SrNi2V2O8 (space group I41cd, No. 110)
functional: r2SCAN+U
mean Bader basin volume (Sr): 17.0 Å³
mean Bader basin volume (Ni): 8.5 Å³
mean Bader basin volume (V): 7.4 Å³
mean Bader basin volume (O): 13.2 Å³

Ba3Au2Zn (space group Pnma)
functional: r2SCAN meta-GGA
mean Bader basin volume (Ba): 33.1 Å³
mean Bader basin volume (Au): 41.8 Å³
mean Bader basin volume (Zn): 25.1 Å³

(NH4)3Ta2(NH)3Cl7 (space group Cmcm, No. 63)
functional: r2SCAN+rVV10
mean Bader basin volume (Ta): 10.4 Å³
mean Bader basin volume (N): 15.5 Å³
mean Bader basin volume (H): 3.5 Å³
mean Bader basin volume (Cl): 33.0 Å³

BaSeF6 (space group R-3m, No. 166)
functional: r2SCAN meta-GGA
mean Bader basin volume (Ba): 23.3 Å³
mean Bader basin volume (Se): 9.5 Å³
mean Bader basin volume (F): 14.4 Å³

V3Ga2N (space group P4132)
functional: r2SCAN meta-GGA
mean Bader basin volume (V): 10.2 Å³
mean Bader basin volume (Ga): 15.0 Å³
mean Bader basin volume (N): 9.9 Å³

ZrTi2Ni3PdAs4 (space group Pm, No. 6)
functional: r2SCAN meta-GGA
mean Bader basin volume (Zr): 13.4 Å³
mean Bader basin volume (Ti): 10.3 Å³
mean Bader basin volume (Ni): 12.9 Å³
mean Bader basin volume (Pd): 17.8 Å³
mean Bader basin volume (As): 20.2 Å³

NaLiGeF6 (space group P312)
functional: r2SCAN meta-GGA
mean Bader basin volume (Na): 8.4 Å³
mean Bader basin volume (Li): 2.9 Å³
mean Bader basin volume (Ge): 5.4 Å³
mean Bader basin volume (F): 14.9 Å³

C5H8O3S (space group P-1, No. 2)
functional: r2SCAN+rVV10
mean Bader basin volume (C): 8.4 Å³
mean Bader basin volume (H): 6.0 Å³
mean Bader basin volume (O): 18.2 Å³
mean Bader basin volume (S): 6.7 Å³

CoGaWO6 (space group P42nm)
functional: r2SCAN+U
mean Bader basin volume (Co): 7.2 Å³
mean Bader basin volume (Ga): 6.8 Å³
mean Bader basin volume (W): 8.4 Å³
mean Bader basin volume (O): 11.2 Å³

Y6Zn5Sn (space group Immm, No. 71)
functional: r2SCAN meta-GGA
mean Bader basin volume (Y): 17.7 Å³
mean Bader basin volume (Zn): 27.4 Å³
mean Bader basin volume (Sn): 36.5 Å³

BiMnRuO6 (space group P42nm, No. 102)
functional: r2SCAN+U
mean Bader basin volume (Bi): 14.1 Å³
mean Bader basin volume (Mn): 7.9 Å³
mean Bader basin volume (Ru): 10.4 Å³
mean Bader basin volume (O): 12.4 Å³

Ta4CTe8 (space group Pbam, No. 55)
functional: r2SCAN+rVV10
mean Bader basin volume (Ta): 14.2 Å³
mean Bader basin volume (C): 12.5 Å³
mean Bader basin volume (Te): 33.4 Å³

Ni2InSn (space group Pmm2, No. 25)
functional: r2SCAN meta-GGA
mean Bader basin volume (Ni): 13.3 Å³
mean Bader basin volume (In): 19.3 Å³
mean Bader basin volume (Sn): 22.1 Å³

Mo3MnB4 (space group Pm, No. 6)
functional: r2SCAN meta-GGA
mean Bader basin volume (Mo): 12.6 Å³
mean Bader basin volume (Mn): 9.5 Å³
mean Bader basin volume (B): 8.2 Å³

Ti8In4CN3 (space group P-3m1, No. 164)
functional: r2SCAN meta-GGA
mean Bader basin volume (Ti): 10.3 Å³
mean Bader basin volume (In): 25.0 Å³
mean Bader basin volume (C): 13.4 Å³
mean Bader basin volume (N): 12.0 Å³

PtAg6Au5 (space group Immm)
functional: r2SCAN meta-GGA
mean Bader basin volume (Pt): 18.8 Å³
mean Bader basin volume (Ag): 15.5 Å³
mean Bader basin volume (Au): 18.7 Å³

C12H24Cl2N4NiO18Sr2 (space group P-1)
functional: r2SCAN+U+rVV10
mean Bader basin volume (Sr): 16.6 Å³
mean Bader basin volume (Ni): 9.0 Å³
mean Bader basin volume (C): 7.4 Å³
mean Bader basin volume (O): 17.1 Å³
mean Bader basin volume (N): 13.7 Å³
mean Bader basin volume (H): 2.7 Å³

Ba4GeBr3 (space group P2/c)
functional: r2SCAN+rVV10
mean Bader basin volume (Ba): 31.4 Å³
mean Bader basin volume (Ge): 50.7 Å³
mean Bader basin volume (Br): 41.2 Å³

KAgPb2I6 (space group R3, No. 146)
functional: r2SCAN+rVV10
mean Bader basin volume (K): 21.9 Å³
mean Bader basin volume (Ag): 21.4 Å³
mean Bader basin volume (Pb): 27.3 Å³
mean Bader basin volume (I): 51.0 Å³

C9H16O5Si2 (space group C2/c, No. 15)
functional: r2SCAN+rVV10
mean Bader basin volume (H): 6.4 Å³
mean Bader basin volume (Si): 3.2 Å³
mean Bader basin volume (C): 9.1 Å³
mean Bader basin volume (O): 16.0 Å³

Pt3InSb2 (space group Cmcm, No. 63)
functional: r2SCAN meta-GGA
mean Bader basin volume (Pt): 21.6 Å³
mean Bader basin volume (In): 17.7 Å³
mean Bader basin volume (Sb): 20.3 Å³

NaBaRh4P4 (space group Cmmm, No. 65)
functional: r2SCAN meta-GGA
mean Bader basin volume (Na): 10.5 Å³
mean Bader basin volume (Ba): 25.9 Å³
mean Bader basin volume (Rh): 17.2 Å³
mean Bader basin volume (P): 21.6 Å³

La2Au2Al3 (space group C2/m, No. 12)
functional: r2SCAN meta-GGA
mean Bader basin volume (La): 22.9 Å³
mean Bader basin volume (Au): 30.5 Å³
mean Bader basin volume (Al): 16.2 Å³

Ca2Ni7 (space group R-3m, No. 166)
functional: r2SCAN meta-GGA
mean Bader basin volume (Ca): 12.3 Å³
mean Bader basin volume (Ni): 14.4 Å³

NbMoGe (space group Pnma, No. 62)
functional: r2SCAN meta-GGA
mean Bader basin volume (Nb): 15.2 Å³
mean Bader basin volume (Mo): 16.3 Å³
mean Bader basin volume (Ge): 16.9 Å³

Y3Pd (space group Pnma, No. 62)
functional: r2SCAN meta-GGA
mean Bader basin volume (Y): 24.8 Å³
mean Bader basin volume (Pd): 38.7 Å³

Ca2ZnGa (space group P4/mmm)
functional: r2SCAN meta-GGA
mean Bader basin volume (Ca): 15.1 Å³
mean Bader basin volume (Zn): 32.4 Å³
mean Bader basin volume (Ga): 34.8 Å³

Sc5CoAg2 (space group Pbam, No. 55)
functional: r2SCAN meta-GGA
mean Bader basin volume (Sc): 13.2 Å³
mean Bader basin volume (Co): 30.7 Å³
mean Bader basin volume (Ag): 31.7 Å³

Sr2Pt3Ga4Al (space group P-4m2, No. 115)
functional: r2SCAN meta-GGA
mean Bader basin volume (Sr): 17.9 Å³
mean Bader basin volume (Pt): 27.1 Å³
mean Bader basin volume (Ga): 17.4 Å³
mean Bader basin volume (Al): 12.5 Å³

Rb3YAc2O6 (space group C2/m, No. 12)
functional: r2SCAN meta-GGA
mean Bader basin volume (Rb): 25.4 Å³
mean Bader basin volume (Y): 13.2 Å³
mean Bader basin volume (Ac): 22.6 Å³
mean Bader basin volume (O): 17.3 Å³

CaIrVO6 (space group C2/c, No. 15)
functional: r2SCAN meta-GGA
mean Bader basin volume (Ca): 12.2 Å³
mean Bader basin volume (Ir): 11.3 Å³
mean Bader basin volume (V): 6.3 Å³
mean Bader basin volume (O): 13.5 Å³

CaMnAl4 (space group Pmma, No. 51)
functional: r2SCAN meta-GGA
mean Bader basin volume (Ca): 14.1 Å³
mean Bader basin volume (Mn): 28.4 Å³
mean Bader basin volume (Al): 16.8 Å³